First-principles data

formula, system, method, remark, result
otherwise clean Si(001)-2×1 with rebonded SB steps, "reaction Cl* + H* → HCl(g) (recombinative desorption) at two neighbouring rebonded atoms at a step's foot (Ge-Cl and Ge-H), 4.73 nm² cell", r2SCAN+rVV10, "this method missed its lab check on barriers; a structure isn't fully relaxed; no saddle was found; the steps were kept buckled, though a level form with spins is lower in some methods", E_act 2.13 eV
amorphous oxide with a metal composition of In:Ga:Zn = 2:1:1, "O atom (bonded to 2 In and 1 Ga; 3.17 Å from the defect) at an O vacancy (charge +2; the missing O was bonded to 2 In and 2 Zn; nearest metals Zn at 1.8 Å, Zn at 2.1 Å, In at 2.3 Å, In at 2.7 Å and Ga at 3.3 Å)", r²SCAN, such values missed their lab check; a learned potential made the glass; includes a lasting rearrangement of the glass, C_Q (e²qQ/h) of ¹⁷O 4.32 MHz; asymmetry ηQ of the quadrupole coupling tensor 0.41